DFT results

According to LDA, a neutral V(Ta) center (site 2 of 3) in Ta₃WC₃ in R3m (28-atom supercell, referenced to the pure elements) (remark: doubtful: it includes the strain energy of another functional's geometry) has a defect formation energy of 4.7 eV.